DFT results

Formula; Space group; System; Functional; Remark; Result; experiment
karrooite (magnesium dititanate); -; -; DD-RSH-CAM; -; "computed max. energy gap near EF 6.056 eV; computed E_LUMO − E_HOMO 6.056 eV"; band gap = 3.6 eV (298 K)
LaY4Al5 intermetallic; #123; (110) slab, 10.2 Å film; HSE03+SOC; -; computed energy gap 0.0 eV; -
CaTaGe; P4/nmm; -; r²SCAN; -; average volume per atom 22 Å3/atom; -
IrSbP; #14; -; GGA-PBEsol; -; electron effective mass 0.48 m0; -
Ga2Al2P3As; P3m1; (11-20) surface, 3.9 Å film; PET-OMAD-S (machine-learned potential); -; E_surf 0.7 J/m2; -
Rh2PdSn; I4/mmm; (100) surface, 4.1 Å film; GGA-PBEsol; -; N(E) within ~0.2 eV of EF 1.725 states/eV per atom; -
NbTi2TeSe5; #8; -; rVV10; -; "N(E) within ~0.4 eV of EF 0.541 states/eV per atom; mixing energy relative to NbTi2Te6 and NbTi2Se6 in the C2/m structure 2.339 meV per atom"; -
titanium gold antimonide Ti10AuSb5; #5; neutral vacancy on the Sb sublattice (next to 10 Ti), 32-atom cell; AM05; -; N(E) within ~0.4 eV of EF 1.098 states/eV per atom; -
magnesium yttrium platinum silicide MgYPt2Si2; #164; (11-20) slab, 4.2 Å film; MACE-MPA-0 (machine-learned potential); -; E_surf 1.3 J/m2; -
AgAl3 intermetallic; #59; (100) slab, 5.8 Å film; GGA-PBEsol; -; E_surf 1.0 J/m2; -
Cs2ReFBr5; I4mm; (100) surface, 11.2 Å film; r2SCAN+D3(BJ); not the ground state; E_surf 0.2 J/m2; -
LaYAg2; Fm-3m; (110) surface, 10.4 Å film; HSE; doubtful: it includes the strain energy of another functional's geometry; E_surf 0.9 J/m2; -